First-principles data

HfO2 [Pca21, No. 29], ion: O, by: vacancy, directions: 3 by HSE06 (on a learned potential's structures, which DFT didn't relax again where its forces were small, with any size correction from that potential's own relaxations, and in HSE06's lattice) (remark: here with no correction for the supercell's size) -> activation energy for oxygen migration in all three dimensions by the vacancy mechanism, calculated with HSE06 0.93 eV
ThRu2P2 [Pnma, No. 62], elements: metals by r2SCAN+rVV10 (remark: another defect is cheaper) -> minimum site-exchange energy of two unlike atoms 6.97 eV
Cd2TeSe [I-42d, No. 122] by r2SCAN+rVV10 -> ionisation energy of a hydrogen-like donor 11.8 meV, donor Bohr radius 59.1 Å, total (electronic + ionic) dielectric constant ε0 for screening of a point charge 10.3
Ta4C3 [Pm-3m] by r2SCAN -> ΔHf -0.54 eV per atom
zinc-blende CdSe by r2SCAN+rVV10 -> G 14 GPa, elastic modulus (E) 40 GPa; vs experiment: CdSe (F-43m): Young's modulus = 53 GPa (film, on GaSb (211)B substrate, nanoindentation); CdSe (P63mc): shear modulus = 15.3 GPa
Rb2Mg7Mo12O32 [R-3m, No. 166] by r2SCAN -> bulk modulus K 135 GPa
Sc2W5O2 [I4/mmm, No. 139] by r2SCAN+rVV10 -> net spin moment 0.00 μB per atom
CaPt2In7 [I4/mmm, No. 139], (105) slab by r2SCAN -> E_vac − EF 3.92 eV
MgSi2O5 [P2/c, No. 13], (010) slab by r2SCAN -> γ_surf 0.80 J/m²
In2BiTe [R-3m, No. 166], (01-12) slab by r2SCAN+rVV10 -> γ_surf 0.61 J/m²
Cu5O3 [P-3m1, No. 164] by r2SCAN -> theoretical band gap Eg 0.00 eV
BaOsF6 [R-3, No. 148], (11-20) slab, slab: large by the study of adsorption in HSE06 (starting from r2SCAN's structures) -> hybrid-DFT (HSE06) adsorption energy for *H 0.20 eV
K2Ba3Ag18 [P6/mmm, No. 191] by r2SCAN+rVV10 -> atomic volume 27.7 A^3/atom
Ni2ZnGe [Fm-3m, No. 225] by r2SCAN -> net spin moment 0.00 μB per atom
Ti2NiCu3Al2 [Pn-3m, No. 224] by r2SCAN -> signed spin polarisation of the current (majority +, minority −) 0.00 %, minimum plasma energy ħω_p over all directions 3.79 eV, intraband plasma frequency maximised over crystal directions 3.79 eV, electron mean free path–resistivity product λρ_0 15.5 10⁻¹⁶ Ω m², best-axis resistivity scaling figure of merit ρ0 × λ 15.5 10⁻¹⁶ Ω m², ρλ along the worst axis 15.5 10⁻¹⁶ Ω m²
PaAlC2 [P3m1] by r2SCAN -> G 67 GPa, elastic modulus (E) 176 GPa
ScTiCo2Si2 [P21/m] by r2SCAN -> net spin moment 0.01 μB per atom
Be2Si3CN4 [F222, No. 22] by HSE06 -> ΔHf -1.07 eV per atom
W3Rh2SiC [Fd-3m, No. 227], (111) slab by r2SCAN -> γ_surf 2.51 J/m²
Zn5Al4S11 [P1, No. 1] by r2SCAN -> atomic volume 20.5 A^3/atom
EuY2Sc2HfO8(O2)2 [Cm] by r2SCAN (remark: the magnetic order is undecided) -> highest magnetic moment on any atom 6.00 Bohr magnetons, Js 0.00 T
Pd5RhTe4 [C2, No. 5], (110) slab by r2SCAN (remark: on the PdRhTe2 side of (110), S next to Rh, H to Pd and Rh) -> final-state energy for H2S dissociation onto adjacent sites (r2SCAN) -0.68 eV
Zn2SbBr2 [P21, No. 4] by r2SCAN -> crystallographic density Dx 4.98 g/cm³, signed distance to the hull of all other phases (positive above) 20 meV/atom, cohesive energy (E_coh) 2.27 eV per atom
Ag2CdSnSe2S2 [P21], (100) surface by the study of adsorption in HSE06+D4 (starting from r2SCAN+rVV10's structures) -> ΔE_ads of O (HSE06-D4) 2.28 eV, ΔE_ads of S (HSE06-D4) -0.01 eV, oxygen adsorption energy minus sulfur adsorption energy using HSE06 with the D4 dispersion correction 2.29 eV